{"formula": "Ba7O21Ta4Ti2", "sg": "R-3m", "xc": "r²SCAN", "percent expansion of the a axis for 1% volume expansion": 0.29, "axial strain εc (%) at a volume strain of 1%": 0.41}